First-principles data

Ag3CuSn2 (Immm); PET-OMAD-S (machine-learned potential); formation energy 0.03 eV/atom
MoRu3Si3Zr2 (Amm2); revTPSS (remark: doubtful: it includes the strain energy of another functional's geometry); formation energy -0.82 eV/atom